We ran r2SCAN+SOC on ScNiZn$_4$ in Pmma, No. 51 and found that its DOS near E$_F$ (about ±0.4 eV) is 0.459 states/eV per atom.
We ran DFT (PBEsol) on L21 ScCu$_2$Al and found that its DOS near E$_F$ (about ±0.2 eV) is 0.392 states/eV per atom and its average band velocity magnitude at E$_F$ is 5.621 10⁵ m/s.
When aluminum substituting for tantalum in TaPd in P4/nmm, No. 129 (on 1 of 16 sublattice sites) is calculated with HSE06 hybrid DFT, the DOS near E$_F$ (about ±0.4 eV) is 0.354 states/eV per atom.
When Ba8Au2P2TeSeS2 in Pm is calculated with DFT (PBEsol), the average volume per atom is 35 Å³/atom.